DFT results

## non-crystalline Al2O3 with 7.2 surface OH groups per square nanometer, reaction O-H* + Mo(PhEt)2 → O-Mo(PhEt)(PhEt·H)* (Mo(PhEt)2 = bis(ethylbenzene)molybdenum) at a full inhibitor layer of butylphosphonic acid (bound by BuPO3H2 + OH* → PC4H10O3* + H2O; 5.4 per nm²), less one molecule per cell,, 1.11 nm² cell, gas at 10 Pa
transition-state theory on HSE06-D3(BJ)//r2SCAN+rVV10 results
remark: not checked against measurements; crowded by its periodic images; from a constrained structure, not a true saddle; one patch of a glass that a learned potential made; the reference layer relaxed to a lower form; the slab has a lower form; with estimated vibrations
decadic logarithm of the rate coefficient in s⁻¹ for reaction out of the adsorbed state at 250 °C: -73.0